Sn4Te3S (R-3m) by r2SCAN+rVV10 → plasmonic quality factor −ε_1/ε_2 at 633 nm 0.10, opaque-surface solar absorptance α_sol 34 %, visible light transmittance of a 10 nm film 9 %, hyperbolic bandwidth 0.00 eV, interband ε_2 averaged over 800–2500 nm 37
La4Pt3Te (lanthanum platinum telluride) (P63/mmc) by r2SCAN → plasmonic quality factor −ε_1/ε_2 at 633 nm 0.84, opaque-surface solar absorptance α_sol 49 %, visible light transmittance of a 10 nm film 62 %, hyperbolic bandwidth 0.00 eV, interband ε_2 averaged over 800–2500 nm 36
intermetallic Sr3Ni3Ga4 (R3m) by r2SCAN → plasmonic quality factor −ε_1/ε_2 at 633 nm 0.25, opaque-surface solar absorptance α_sol 44 %, visible light transmittance of a 10 nm film 33 %, hyperbolic bandwidth 0.00 eV, interband ε_2 averaged over 800–2500 nm 41
Co2N (Cmmm) by r2SCAN → plasmonic quality factor −ε_1/ε_2 at 633 nm 0.05, opaque-surface solar absorptance α_sol 40 %, visible light transmittance of a 10 nm film 18 %, hyperbolic bandwidth 0.00 eV, interband ε_2 averaged over 800–2500 nm 45
NaAu3Ge (sodium gold germanide) (Pa-3) by r2SCAN → plasmonic quality factor −ε_1/ε_2 at 633 nm 0.19, opaque-surface solar absorptance α_sol 37 %, visible light transmittance of a 10 nm film 20 %, interband ε_2 averaged over 800–2500 nm 54
intermetallic Sr3Rh4Zn4 (I-43m) by r2SCAN → plasmonic quality factor −ε_1/ε_2 at 633 nm 0.51, opaque-surface solar absorptance α_sol 38 %, visible light transmittance of a 10 nm film 30 %, interband ε_2 averaged over 800–2500 nm 44
Ca4In2O (I41/amd) by r2SCAN → plasmonic quality factor −ε_1/ε_2 at 633 nm 0.01, opaque-surface solar absorptance α_sol 50 %, visible light transmittance of a 10 nm film 30 %, hyperbolic bandwidth 0.00 eV, interband ε_2 averaged over 800–2500 nm 17
Ca2ZnSi (calcium zinc silicide) (P21/m) by r2SCAN → plasmonic quality factor −ε_1/ε_2 at 633 nm 0.13, opaque-surface solar absorptance α_sol 47 %, visible light transmittance of a 10 nm film 29 %, hyperbolic bandwidth 0.00 eV, interband ε_2 averaged over 800–2500 nm 21
Ca5Al5Bi (P-6m2) by r2SCAN → plasmonic quality factor −ε_1/ε_2 at 633 nm 0.09, opaque-surface solar absorptance α_sol 44 %, visible light transmittance of a 10 nm film 23 %, hyperbolic bandwidth 0.00 eV, interband ε_2 averaged over 800–2500 nm 33
La2AgAuGe2 (lanthanum silver gold germanide) (P3m1) by r2SCAN → plasmonic quality factor −ε_1/ε_2 at 633 nm 0.08, opaque-surface solar absorptance α_sol 47 %, visible light transmittance of a 10 nm film 29 %, hyperbolic bandwidth 0.00 eV, interband ε_2 averaged over 800–2500 nm 21
intermetallic Ti6RuZn5 (Cmmm) by r2SCAN → plasmonic quality factor −ε_1/ε_2 at 633 nm 0.03, opaque-surface solar absorptance α_sol 43 %, visible light transmittance of a 10 nm film 21 %, hyperbolic bandwidth 0.00 eV, interband ε_2 averaged over 800–2500 nm 39
intermetallic ScAgAl2 (Pnma) by r2SCAN → plasmonic quality factor −ε_1/ε_2 at 633 nm 0.00, opaque-surface solar absorptance α_sol 40 %, visible light transmittance of a 10 nm film 16 %, hyperbolic bandwidth 0.00 eV, interband ε_2 averaged over 800–2500 nm 40